Simulation summary

Task: estimate the r2SCAN meta-GGA result for a Pd dopant on a Si site (Pd_Si) in low quartz (silica) (μ_tot(q = -1) = 1 μB, μ_tot(q = -2) = 0 μB, q = -2 in a metastable atomic configuration) (remark: a lower electronic state was found; a lower state was found; such energies were too low in their lab check).
Answer: classical (Franck-Condon) emission energy for radiative electron capture at charge -1 0.82 eV, vertical optical transition energy for electron ionization at q = -2 3.27 eV, vertical optical emission energy, defect to valence band, charge -2 before capture 3.34 eV and optical ionization energy (vertical) for hole detrapping from charge -1 5.78 eV

Q: What does transition-state theory on rev-vdW-DF2//r2SCAN+rVV10 (no better than guessing on published processes) give for the initial uptake of bis(ethylcyclopentadienyl)ruthenium after the inhibitor acetylacetone (enol) (100 Pa; a full layer wherever it stays) on clean Ru(0001) vs. SiOCH modelled as methylated a-SiO₂ with 2.8 Si-CH₃/nm² and 1.4 OH/nm² (precursor supplied at 10 Pa) (remark: this method missed its lab check on sticking probabilities; first steps on ideal surfaces, not a film's selectivity; one patch of a glass that a learned potential made; the slab may have a lower form; this approach missed its lab check on selectivity; uptake on Ru(0001) is rough; uptake on SiOCH may be too high)?
A: The base-10 logarithm of the uptake rate on Ru(0001) relative to SiOCH at 250 °C is 12.4 and the base-10 logarithm of the uptake rate on Ru(0001) relative to SiOCH at 350 °C is 9.7.

Q: What does PBE0-D3(BJ) give for gaseous Si(NH2)(OMe)3?
A: The d(Si-N), centre to ligand is 1.697 Å, the d(Si-O), centre to ligand is 1.632 Å, the intrinsic atomic orbital charge on the central Si is 1.76 e and the atoms-in-molecules (AIM) charge of the central Si atom is 3.25 e.

Task: estimate the ωB97M-V//r2SCAN+rVV10 result for MeOH adsorbed on hydroxylated monoclinic HfO2(001), with 7.6 bridging OH per nm² (non-dissociative adsorption, θ = 0.95 nm⁻²) (remark: not checked against measurements).
Answer: E_ads (negative for stable adsorption) -1.14 eV

Q: What does RPBE//r2SCAN+rVV10 give for the reaction Cd* + F* + HCl(g) → CdCl* + HF(g) at a top Cd atom (originally bonded to 7 F) on CdF₂(111) (1.50 nm² slab cell) (remark: not checked against measurements)?
A: The reaction energy ΔE for taking up the ligand is -0.52 eV.

Task: estimate the ωB97M-V//ωB97X-D3(BJ) result for gaseous HfF(OH)2⁻ (anion of: fluorodihydroxohafnium).
Answer: spin multiplicity of the ground state 1

Task: estimate the scalar-relativistic PBE0 result for the isolated neutral Tc–Hg diatomic system (state: lowest found, energy reference: free atoms) (remark: not checked against measurements).
Answer: V(r = 0.9 Å) 440.8 eV, V(r = 1 Å) 273.2 eV, V(r = 1.1 Å) 173.8 eV, V(r = 1.2 Å) 113.1 eV, V(r = 1.3 Å) 75.03 eV and V(r = 1.4 Å) 50.52 eV

Task: estimate the harmonic transition-state theory on rev-vdW-DF2 result for the dissociation of an adsorbed C6 chain into CCCCC* and C* on the Ru(10-15) surface (chain-C6: a chain of bare carbon atoms) (remark: this method missed its lab check on barriers).
Answer: log10 of the forward rate coefficient in s⁻¹ at 200 °C 1.4, log10 of the forward rate coefficient in s⁻¹ at 300 °C 3.4, log10 of the forward rate coefficient in s⁻¹ at 400 °C 4.9 and 300 °C reverse rate constant per site at unit coverages, log10(k/s⁻¹) 2.4

Task: estimate the r2SCAN-D4//ωB97X-D3(BJ) result for the gas-phase dissociative ionization e⁻ + AlHEt2 → AlEt2⁺ + H + 2 e⁻ (remark: not checked against measurements).
Answer: thermochemical threshold at 0 K 9.58 eV

Task: estimate the r2SCAN meta-GGA result for an O atom (bonded to 3 In and 1 Zn; 3.03 Å from the defect) at interstitial H (charge +1; as a hydroxyl; nearest metals In at 2.5 Å, In at 2.7 Å, In at 2.7 Å, Zn at 2.8 Å and Zn at 2.9 Å) in In-Zn-O in the amorphous phase (In:Zn at. ratio 1:1) (remark: not checked against measurements; a learned potential made the glass; includes a lasting rearrangement of the glass; without the cell's charged background, about 0.2 eV higher per unit of positive charge; with the core hole its sign may differ).
Answer: O 1s binding energy shift without final-state effects, relative to the O average in the defect-free film -0.01 eV and initial-state O 1s core-level binding energy shift relative to the same atom in the defect-free structure 0.16 eV

Task: estimate the HSE06 on r2SCAN geometries result for a Ga atom (bonded to 4 O; 3.84 Å from the defect) at an O vacancy holding one H (charge +1; as H on metal; the missing O was bonded to 1 In, 1 Ga and 2 Zn; nearest metals Zn at 1.8 Å, In at 2.2 Å, Zn at 2.3 Å, Zn at 3.0 Å and Ga at 3.1 Å) in amorphous InGaZnO₄ cooled from the melt at 3 K/ps (remark: such values missed their lab check; a learned potential made the glass).
Answer: NQCC C_Q for Ga-71 7.7 MHz

Q: What does transition-state theory on rev-vdW-DF2//r2SCAN+rVV10 give for the reaction SiHCl3(g) → SiCl3* + H* (dissociative adsorption) at the two atoms of one dimer (bare Ge and bare Ge) on clean Si(001)-2×1 (2.36 nm² cell) (remark: r2SCAN+rVV10 missed its lab check on barriers)?
A: The common logarithm of the barrier-crossing frequency per free site, in s⁻¹, from the gas at 1 Torr and 400 °C is -0.7, the common logarithm of the barrier-crossing frequency per free site, in s⁻¹, from the gas at 1 Torr and 600 °C is -0.2, the common logarithm of the barrier-crossing frequency per free site, in s⁻¹, from the gas at 1 Torr and 800 °C is 0.1, the common logarithm of the barrier-crossing frequency per free site, in s⁻¹, from the gas at 1 Torr and 1000 °C is 0.4, the log10 of the rate constant in s⁻¹ from the adsorbed state at 400 °C is 7.3 and the log10 of the rate constant in s⁻¹ from the adsorbed state at 600 °C is 8.3.

Q: What does r2SCAN+rVV10 give for the etch step (*N)2(*NH)Si(CF3) + HCl(g) → (*N)2(*NH)SiCl + CHF3(g) (HCl replacing CF3) on β-Si₃N₄(0001) (NH₂: 6.0 nm⁻², NH: 6.0 nm⁻²) (A_cell = 1.50 nm²) (remark: this method missed its lab check on barriers)?
A: The intrinsic activation barrier (referenced to the adsorbed reactants) is 2.12 eV, the transition-state energy relative to the separated reactants is 1.89 eV and the reverse barrier height measured from the adsorbed product state is 3.47 eV.

Task: estimate the rev-vdW-DF2 result for the reaction BO* → B* + O* on Si-terminated CoSi2(111) (remark: not checked against measurements).
Answer: reaction energy with each species adsorbed separately 1.57 eV

Task: estimate the r2SCAN-D4//PBE0-D3(BJ) result for the gas-phase reaction PH2(iPr) → PH3 + propene (remark: not checked against measurements).
Answer: ΔH_298K for the reaction 93.0 kJ mol⁻¹

Task: estimate the LC-ωPBE-D3(BJ)/SMD//B3LYP-D4 result for the aqueous cleavage of the Si-Cl bond of Si(SiH3)3-Cl (a cluster model of silicon after a halogen's etch) by F⁻ (2 further explicit waters, etchant at 1 mol/L, associative path) (remark: this method missed its lab check; the change with temperature is unreliable; rough, as its top isn't a saddle).
Answer: log10(k_Eyring/s⁻¹) per bond at 80 °C with 1 mol/L etchant 6.7